DFT results

compound, symmetry, theory, calculated min. direct gap [eV]
CsCaBr3, Cmcm, r²SCAN+D3(BJ)+SOC, 4.954